First-principles data

CdHgTe2 (Pmn21) by Stillinger-Weber (force field) => mixing enthalpy with respect to P42/mnm CdTe and P42/mnm HgTe -0.613 meV atom⁻¹